First-principles data

K2HfF4BrCl (Cm)
functional: r2SCAN meta-GGA
formation energy: -3.16 eV/atom

Rb2NaInI3Cl (Pm, monoclinic)
functional: DFT (PBEsol)
formation energy: -1.36 eV/atom

intermetallic Y3Cu2Al (P4/mmm, tetragonal)
functional: r2SCAN meta-GGA
formation energy: -0.32 eV/atom

intermetallic Ta2AlCo5 (C222, orthorhombic)
functional: r2SCAN meta-GGA
formation energy: -0.12 eV/atom

intermetallic LiNbIrGa (F-43m, cubic)
functional: PET-MAD-S 1.6+D3(BJ) (machine-learned potential)
formation energy: -0.60 eV/atom

ordered CdS0.75Te0.25 (P3m1, trigonal)
functional: DFT-LDA
remark: doubtful: it includes the strain energy of another functional's geometry
formation energy: -0.55 eV/atom

Hf2CN (I4_1/amd, tetragonal)
functional: SevenNet-l3i5 (machine-learned potential)
formation energy: -1.46 eV/atom

LuAuSi (lutetium gold silicide) (P6_3/mmc, hexagonal)
functional: MACE-MPA-0 (machine-learned potential)
formation energy: -0.75 eV/atom